DFT results

Within MS0, H1 Lu1 O1 in R3̄m is found to have a ΔHf of -2.40 eV/atom.
ordered Sr₀.₅Ca₀.₅MoO₄ in I4̄ was studied in PBEsol, where its static dielectric constant κ equals 11.3.
RbNaZnSe2 in I-4m2 was studied in PBEsol, where its atomic volume equals 26.2 Å³/atom.
Within HSE06, ordered K₀.₅Na₀.₅MgSn₂O₅F in C2/m is found to have a ΔHf of -1.96 eV/atom.
Within WC, W1 Zr3 in Immm is found to have an electronic density of states near the Fermi level (within about 0.2 eV) of 1.094 states/eV per atom and a Fermi-surface average of vF of 3.621 10⁵ m/s.
Ti1 Zn1 in P4/nmm was studied in mBEEF, where its electronic density of states near the Fermi level (within about 0.2 eV) equals 0.832 states/eV per atom and its Fermi-surface average of vF equals 2.732 10⁵ m/s.
Cd2HgZn3O6 in P3m1 was studied in TM, where its theoretical E_gap equals 0.00 eV.
Within HSE06+D3(BJ), Al2 Se5 in C2/m (uniaxially strained by -3% along [010]) is found to have a strain energy of 7.071 meV/atom and a uniaxial stress (tension positive) of -3.299 GPa.